First-principles data

Within HSE06 hybrid DFT, antimony incorporated on the boron sublattice in cubic boron monoarsenide is found to have a shortest Sb–As bond length, q = +2 of 2.41 Å, an off-center displacement of Sb (charge state +2) of 0.06 Å, a shortest Sb–As bond length, q = +1 of 2.45 Å, an off-center displacement of Sb (charge state +1) of 0.00 Å, a shortest Sb–As bond length, q = 0 of 2.46 Å and an off-center displacement of Sb (charge state 0) of 0.38 Å.
Antimony incorporated on the indium sublattice in zinc-blende indium(III) arsenide was studied in DD-RSH-CAM (remark: this charge state isn't settled), where its shortest Sb–As bond length, q = +2 equals 2.63 Å and its off-center displacement of Sb (charge state +2) equals 0.01 Å.